1. MFM capacitor at V = 0 (film: Pca21 Hf0.5Zr0.5O2 (001), both electrodes: TaN (111) with Ta termination), thickness 8 cation planes, ordered alloy, NaCl-type TaN strained to the film, abrupt single-domain model, cubic fluorite as the polarization reference, top interface with 1/2 additional F per outermost cation, polarization down (away from the top): PBEsol on r2SCAN+rVV10 geometries (remark: not checked against measurements; an electrode reconstructed; an electrode reconstructed in the reference capacitor; includes any change in the interface's reconstruction) energy change from the stoichiometric interface (relative to F2 at 0 K, uncorrected) -3.82 eV per F added